Simulation summary

We ran r²SCAN on BiSiTe₃ (#148) and found that its CBM effective mass is 0.17 m_0.
We ran r²SCAN on the thallium niobium oxide TlNbO₄ (#13) and found that its CBM effective mass is 0.96 m_0.
We ran r2SCAN+rVV10 on I₂MnPbTe (#156) and found that its CBM effective mass is 0.83 m_0.
We ran r²SCAN on Mg₄PS₄Sc (#84) and found that its CBM effective mass is 1.00 m_0.
When H₂ILi₃O₂ (#59) is calculated with r2SCAN+D4, the CBM effective mass is 0.49 m_0.
We ran r²SCAN on half-Heusler RhSbTi and found that its CBM effective mass is 0.72 m_0.
We ran r²SCAN on AsBa₂LuO₆ (#225) and found that its CBM effective mass is 0.41 m_0.
When defect chalcopyrite CdGa₂Te₄ is calculated with r2SCAN+rVV10, the CBM effective mass is 0.36 m_0.
We ran r²SCAN on CuSbSe2 (P3m1) and found that its CBM effective mass is 0.23 m_0.
When the silver gold chloride AgAuCl₂ (#12) is calculated with r²SCAN, the CBM effective mass is 0.50 m_0.
When the potassium tin antimonide KSnSb (#160) is calculated with r2SCAN+rVV10, the CBM effective mass is 0.27 m_0.
We ran r2SCAN+rVV10 on BrCsI₂ (#62) and found that its CBM effective mass is 2.30 m_0.
When Be₂Li₂SiTe₅ (#44) is calculated with r²SCAN, the CBM effective mass is 0.38 m_0.
When MgSb2O4 (P42/mbc) is calculated with r²SCAN, the CBM effective mass is 1.02 m_0.
We ran r2SCAN+rVV10 on CaSb2O4 (C2/m) and found that its CBM effective mass is 1.13 m_0.
When the strontium magnesium tin oxide SrMgSn₂O₆ (#146) is calculated with r²SCAN, the CBM effective mass is 0.34 m_0.
When theta-Al₂O₃ is calculated with r²SCAN, the CBM effective mass is 0.40 m_0.
When ullmannite-type IrSbSe is calculated with r²SCAN, the CBM effective mass is 1.14 m_0.
When the cesium cadmium oxide Cs₂CdO₂ (#139) is calculated with r²SCAN, the CBM effective mass is 0.71 m_0.
We ran r²SCAN on CdO₃Si (#167) and found that its CBM effective mass is 0.36 m_0.
We ran r2SCAN+D4 on Ge₂I₄Te₃ (#164) and found that its CBM effective mass is 0.24 m_0.
When AsITe₄ (#156) is calculated with r2SCAN+rVV10, the CBM effective mass is 0.25 m_0.
We ran r²SCAN on the sodium yttrium telluride NaYTe₂ (#166) and found that its CBM effective mass is 0.50 m_0.
When GaAsO4 (I-4) is calculated with r²SCAN, the CBM effective mass is 0.52 m_0.
When AsGa₃InP₃ (#38) is calculated with r2SCAN+rVV10, the CBM effective mass is 0.14 m_0.
We ran HSE06 with spin-orbit coupling where it matters on the barium silver selenide BaAg₂Se₂ (#164) (carriers: electrons) and found that its CBM effective mass is 0.17 m_0.
When BaCS₃ (#160) is calculated with r2SCAN+rVV10, the CBM effective mass is 0.77 m_0.
When the radium copper scandium oxide Ra₂CuScO₄ (#123) is calculated with r²SCAN, the CBM effective mass is 1.94 m_0.
We ran r2SCAN+rVV10 on ClInS (#11) and found that its CBM effective mass is 0.32 m_0.
When CaSnN2 (I-42d) is calculated with r²SCAN, the CBM effective mass is 0.28 m_0.
When the sodium chromium oxide NaCrO₂ (#141) is calculated with r2SCAN+U+rVV10, the CBM effective mass is 0.95 m_0.
We ran r²SCAN on the lead indium bromide PbInBr₃ (#63) and found that its CBM effective mass is 0.46 m_0.